At the r²SCAN and r²SCAN+rVV10 level, Sn$_2$ZnBaF$_8$ [P-1] shows a largest ω$_{LO}$ among the polar modes of 477 cm^-1.
At the r2SCAN meta-GGA level, CaScSi$_3$O$_9$H [P-1] shows a largest ω$_{LO}$ among the polar modes of 2982 cm^-1.
At the r²SCAN and HSE06 level, Ru$_4$Sr$_5$O$_{15}$ [P-3c1] shows a largest ω$_{LO}$ among the polar modes of 779 cm^-1.
At the r2SCAN meta-GGA level, TiBaOF4 [Pbcm, No. 57] shows a largest ω$_{LO}$ among the polar modes of 860 cm^-1.